According to r2SCAN, Cs2 Pb1 Sn3 Sr1 (space group No. 11) (temperature: 300, doping: 20) has a Fermi surface complexity factor at 300 K for an electron concentration of 10²⁰ cm⁻³ of 4.0, a thermoelectric power factor (PF) anisotropy ratio, best/worst axis, with electron doping optimized for the best axis (T = 300 K) of 6.2, a Nv*K* for holes (p = 10²⁰ cm⁻³, T = 300 K) of 3.2 and a p-type PF_best/PF_worst at 300 K and the optimal doping for the best axis of 190.4.

At the r2SCAN level, Ag1 Au2 K1 Se2 (space group No. 12) (temperature: 300, doping: 20) shows a Fermi surface complexity factor at 300 K for an electron concentration of 10²⁰ cm⁻³ of 1.1, a thermoelectric power factor (PF) anisotropy ratio, best/worst axis, with electron doping optimized for the best axis (T = 300 K) of 4.7, a Nv*K* for holes (p = 10²⁰ cm⁻³, T = 300 K) of 1.1 and a p-type PF_best/PF_worst at 300 K and the optimal doping for the best axis of 17.4.

According to r2SCAN, kesterite-type CZGS (temperature: 300, doping: 20) has a Fermi surface complexity factor at 300 K for an electron concentration of 10²⁰ cm⁻³ of 2.2, a thermoelectric power factor (PF) anisotropy ratio, best/worst axis, with electron doping optimized for the best axis (T = 300 K) of 1.5, a Nv*K* for holes (p = 10²⁰ cm⁻³, T = 300 K) of 2.8 and a p-type PF_best/PF_worst at 300 K and the optimal doping for the best axis of 1.0.

At the r2SCAN level, As1 Rb1 Zn1 (space group No. 194) (temperature: 300, doping: 20) shows a Fermi surface complexity factor at 300 K for an electron concentration of 10²⁰ cm⁻³ of 1.8, a thermoelectric power factor (PF) anisotropy ratio, best/worst axis, with electron doping optimized for the best axis (T = 300 K) of 3.6, a Nv*K* for holes (p = 10²⁰ cm⁻³, T = 300 K) of 1.9 and a p-type PF_best/PF_worst at 300 K and the optimal doping for the best axis of 49.8.